matlockite-type strontium chlorofluoride (P4/nmm), electrons in the conduction band; HSE06+SOC; highest power factor over relaxation time (300 K): 3.3 ×10¹⁰ W/(m K² s); highest power factor over relaxation time (600 K): 12 ×10¹⁰ W/(m K² s); highest power factor over relaxation time (900 K): 25 ×10¹⁰ W/(m K² s)